Calculated properties

DFT (r2SCAN) run on SrCu2Sn2 (I4/mmm) finished: ratio of absorption cross-section to particle volume for a small sphere suspended in water at wavelengths of 400 to 700 nm = 16 μm²/μm³, ratio of absorption cross-section to particle volume for a small sphere suspended in water at wavelengths of 700 to 1350 nm = 11 μm²/μm³
DFT (r2SCAN) run on Y2ZrRhPt2Zn3 (Amm2) finished: ratio of absorption cross-section to particle volume for a small sphere suspended in water at wavelengths of 400 to 700 nm = 18 μm²/μm³, ratio of absorption cross-section to particle volume for a small sphere suspended in water at wavelengths of 700 to 1350 nm = 5.7 μm²/μm³
DFT (r2SCAN) run on Ca2Pt3AlSi4 (P-4m2) finished: ratio of absorption cross-section to particle volume for a small sphere suspended in water at wavelengths of 400 to 700 nm = 24 μm²/μm³, ratio of absorption cross-section to particle volume for a small sphere suspended in water at wavelengths of 700 to 1350 nm = 6.6 μm²/μm³
DFT (r2SCAN) run on ScPd2Au (P4/mmm) finished: ratio of absorption cross-section to particle volume for a small sphere suspended in water at wavelengths of 400 to 700 nm = 8.9 μm²/μm³, ratio of absorption cross-section to particle volume for a small sphere suspended in water at wavelengths of 700 to 1350 nm = 2.3 μm²/μm³